Calculated properties

FeH₈Mg₂Sr [P3̄m1, No. 164] was studied in r2SCAN, where its mean atomic volume equals 9.4 Å^3/atom.
GaH₅Sr [Pnma, No. 62] was studied in r2SCAN, where its wavenumber ν̃ of the most intense IR line equals 531 cm^-1, its maximum IR mode intensity equals 1257 km/mol, its summed IR intensity ΣI_IR equals 9562 km/mol and its wavenumber of the highest-lying longitudinal polar phonon equals 1933 cm^-1.
Within r2SCAN, AlGaMgS₄ [I4̄, No. 82] is found to have a one-dimensional rms displacement of Mg atoms at 298 K of 0.114 Å, a one-dimensional rms displacement of Ga atoms at 298 K of 0.098 Å, a one-dimensional rms displacement of Al atoms at 298 K of 0.100 Å and a one-dimensional rms displacement of S atoms at 298 K of 0.104 Å.
Within r2SCAN, CuSe₃TlZr [Cmcm, No. 63] (at T = 300 K) is found to have a κ_L along a in a single 100 nm grain of 1.4 W/(m·K), an intragrain lattice thermal conductivity along b for a grain size of 100 nm of 0.26 W/(m·K) and a κ_L along c in a single 100 nm grain of 1.2 W/(m·K).